With GGA-PBE, we obtain for ScInAlN3 (P3m1) a total (electronic + ionic) dielectric constant of 37.7.

Calculations on Hf2SnGeO8 (Immm) (+2.4% uniaxial strain along [100], other dimensions held) with GGA-PBEsol yield a total (electronic + ionic) dielectric constant of 20.6.

With r2SCAN+D4, we obtain for Ga2BP3 (Imm2) (+3% (001) biaxial strain) a total (electronic + ionic) dielectric constant of 11.3.

Calculations on BaCl2 (P-62m) (-1% uniaxial strain parallel to [0001]) with GGA-PBEsol yield a total (electronic + ionic) dielectric constant of 10.7. When unstrained BaCl2 (Pnma) is measured, the static permittivity is 11.4 (298 K, at 60 MHz).

With r²SCAN, we obtain for ZrSiC2 (P6_3mc) (-1.5% uniaxial strain parallel to [0001]) a total (electronic + ionic) dielectric constant of 17.4.

Calculations on α-LiFeO2-type LiInO2 with GGA-PBEsol yield a total (electronic + ionic) dielectric constant of 23.1.

With GGA-PBEsol, we obtain for SrCaF4 (P4/nmm) a total (electronic + ionic) dielectric constant of 8.0.

Calculations on ordered Mg0.5Zn0.5S0.75Se0.25 (P3m1) with GGA-PBE yield a total (electronic + ionic) dielectric constant of 8.3.

With GGA-PBEsol, we obtain for ordered SrZr0.5Ti0.5O3 (P4mm) (in the unit cell of Ba2ZrTiO6) a total (electronic + ionic) dielectric constant of 83.0.

Calculations on C (Fd-3m) (at 6 GPa) with GGA-PBE yield a total (electronic + ionic) dielectric constant of 5.8. Measurements on C (diamond, Fd-3m) at ambient pressure find a static permittivity of 5.5.

Calculations on Zn4S3Se (P3m1) (+1.5% biaxial strain in the (11-20) plane) with GGA-PBEsol yield a total (electronic + ionic) dielectric constant of 9.5.

With GGA-PBEsol, we obtain for ScAl5N6 (C2/m) (-2% uniaxial strain along [010]) a total (electronic + ionic) dielectric constant of 22.8.

With PBE+D3(BJ), we obtain for 1T-HfS2 ((0001) biaxial strain, ε∥ = +3%, ε⊥ = 0) a total (electronic + ionic) dielectric constant of 31.4. In experiments on unstrained HfS2 (CdI2 type, P-3m1), the static permittivity is 23.1 (in the basal plane, 298 K, from oscillator fit to reflectance, infrared reflectance).

Calculations on BaSrF4 (P4/mmm) (+2% biaxial strain in the (100) plane) with GGA-PBE yield a total (electronic + ionic) dielectric constant of 9.4.

With GGA-PBE, we obtain for Ba2SrO3 (P-3m1) (3 GPa) a total (electronic + ionic) dielectric constant of 33.7.

Calculations on CaPbTi2O6 (Pmm2) with GGA-PBE yield a total (electronic + ionic) dielectric constant of 22.1. As measured, Ca0.50Pb0.50TiO3 (alloy) has a static permittivity of 525 (298 K, approximate, ~80 nm thick polycrystalline film).

Calculations on ordered Sc0.5Al0.5N (P4/mmm) (3 GPa) with GGA-PBE (remark: doubtful) yield a total (electronic + ionic) dielectric constant of 76.9.

Calculations on ordered Cd0.75Zn0.25S0.75Se0.25 (R3m) with GGA-PBEsol (remark: doubtful) yield a total (electronic + ionic) dielectric constant of 10.1.

Calculations on AlBN2 (R3m) (+1% uniaxial strain along [0001], other dimensions held) with GGA-PBEsol yield a total (electronic + ionic) dielectric constant of 10.1.

With PBE+D3(BJ), we obtain for CdSnO2 (I4mm) (in the unit cell of MgSnO2) (remark: doubtful) a total (electronic + ionic) dielectric constant of 9.8.

With r²SCAN, we obtain for rocksalt RbF a total (electronic + ionic) dielectric constant of 6.1. In experiments on it, the static permittivity is 6.5 (NaCl structure, 300 K).

With GGA-PBEsol, we obtain for GaAl2PAs2 (P3m1) a total (electronic + ionic) dielectric constant of 12.3.

Calculations on cubic AlF3 (-0.75% (111) biaxial strain) with GGA-PBEsol yield a total (electronic + ionic) dielectric constant of 4.7. Measurements on unstrained AlF3 (R-3c) find a static permittivity of 6.

Calculations on defect chalcopyrite CdIn2Te4 (I-4) with GGA-PBE (remark: doubtful) yield a total (electronic + ionic) dielectric constant of 13.2.